Calculated properties

With HSE, we obtain for BaY6Si3B6O24F2 [#156] a computed VBM–CBM gap of 7.06 eV. Calculations on CoWTeO6 [#18] with HSE yield a computed VBM–CBM gap of 4.08 eV. Calculations on CsHfSe2F [#11] with HSE yield a computed VBM–CBM gap of 2.22 eV. With HSE, we obtain for Ba5Pt2O9 [#150] a computed VBM–CBM gap of 3.68 eV.